Simulation summary

Mo(110)-(2×1)-O (θ = 1/2, 3-fold hollow sites), surface O atom (bonded to 3 Mo, and to Mo of the adsorbate; 0.1 Å above the adsorbate-free surface's top heavy atom) beside the adsorbed product of the step MoO2Cl2 → MoO2Cl* + Cl*, coverage 0.89 per nm² by r²SCAN ΔSCF on r²SCAN+rVV10 geometries (remark: its lab check passed, but had no case like this; the product may have lower forms) -> BE(O 1s) relative to the Fermi edge with single-line experimental calibration 530.87 eV
amorphous InZnO_x (In/Zn = 2/1), H atom (neighbours Zn at 1.61 Å (which has 3 O), Zn at 1.66 Å (3 O); nearest O at 2.54 and 2.55 Å) at an O vacancy holding one H (charge 0; as H on metal; the missing O was bonded to 2 In and 2 Zn; nearest metals Zn at 1.8 Å, Zn at 2.1 Å, In at 2.5 Å, In at 2.8 Å and In at 3.1 Å) by HSE06 on r²SCAN geometries (remark: not checked against measurements; a learned potential made the glass; it may ionize in a larger cell; this form is never the stable one in HSE06) -> A_iso(¹H) 30.1 MHz, smallest-magnitude eigenvalue of the ¹H hyperfine matrix 27.7 MHz, ¹H HFCC (intermediate-magnitude principal component) 27.9 MHz, largest-magnitude principal value of the ¹H hyperfine tensor 34.7 MHz
RuSi in Pm-3m, Ni migration by the vacancy mechanism, on Ru's site, paired with a vacancy of Ru by r²SCAN -> Bader charge of Ni in the lowest-energy configuration -0.33 e, magnetic moment of the nickel atom in the minimum-energy configuration 0 μB, defect-induced volume change upon relaxation, lowest-energy state -6.9 Å^3, shortest Ni–Si interatomic distance in the most stable configuration 2.50 angstrom, shortest Ni–Ru interatomic distance in the most stable configuration 2.84 angstrom
gas-phase ligand exchange Ni(CH2CHCH2)Cp + SiH2I2 → NiCpI + SiH2ICH2CHCH2 by ωB97X-D3(BJ) -> entropy change from separated reactants to the triplet-path TS at 298 K and 1 bar -159.7 J/(mol K), ΔZPVE from separated reactants to the transition state on the triplet PES -0.9 kJ mol⁻¹